The (100) surface plane of SmOBr (space group #129) (3.9 Å thick layer) was studied in PBEsol+SOC, where its surface energy equals 0.48 J m-2.